When TiTaBi2 (space group C2/m) is calculated with r²SCAN+rVV10, the E_f is -0.04 eV per atom. We ran r²SCAN+D4 on Bi2GeSe4 (space group R-3m, No. 166) and found that its magnetic moment per atom is 0.00 Bohr magnetons per atom. When ErOHSe (space group R-3m, No. 166) is calculated with r²SCAN+rVV10 (remark: 4f moments left out), the magnetic moment per atom is 0.00 Bohr magnetons per atom. We ran r²SCAN on KCuFe2Se4·H2O (space group P41, No. 76) and found that its magnetic moment per atom is 0.00 Bohr magnetons per atom. When Zr2MgO5 (space group P21/c, No. 14) is calculated with r²SCAN+rVV10, the density ρ is 5.38 g/cm³ and the crystal binding energy relative to isolated atoms is 7.04 eV per atom. We ran r²SCAN on TlYbZnCl7 (space group P-1) and found that its volume is 29.4 Å^3/atom. We ran r²SCAN on In3Mn2Ti5 (space group P4/mmm, No. 123) and found that its maximum on-site magnetic moment is 2.50 μB, its magnetization is 0.00 T, its unsigned degree of spin polarisation at E_F is 0.00 % and its magnetic energy difference ΔE = E_other − E_FM (lowest-energy other order) is -6 meV per magnetic atom. We ran r²SCAN+rVV10 on Au4Bi2S (space group Cmcm) and found that its density ρ is 13.22 g/cm³, its energy relative to competing phases is 125 meV per atom, its crystal binding energy relative to isolated atoms is 3.33 eV per atom and its electronic DOS g(E_F) is 0.34 per eV per atom. We ran r²SCAN+rVV10 on Bi6BaRb (space group Fm-3m, No. 225) and found that its density ρ is 9.28 g/cm³, its energy relative to competing phases is 119 meV per atom, its crystal binding energy relative to isolated atoms is 2.62 eV per atom and its electronic DOS g(E_F) is 0.56 per eV per atom. We ran r²SCAN on Co8Fe7Sb (space group Pm-3m, No. 221) and found that its E_f is -0.14 eV per atom. We ran r²SCAN+U+rVV10 on ZrFeF7 (space group Cmme, No. 67) and found that its magnetic moment per atom is 0.00 Bohr magnetons per atom. When InMnF3 (space group P213, No. 198) is calculated with r²SCAN+U, the E_f is -2.44 eV per atom.